Calculated properties

CsTcF6 in R-3m by r²SCAN (remark: doubtful: two programs disagree under PBEsol) => lattice parameter along the a axis 5.637 Å, c-axis length 15.63 Å
Pd2AuMg in P42/mmc, +1.5% strain applied along the [110] axis by SCAN => density of states N(E) averaged over approximately E_F ± 0.4 eV 0.291 states/eV per atom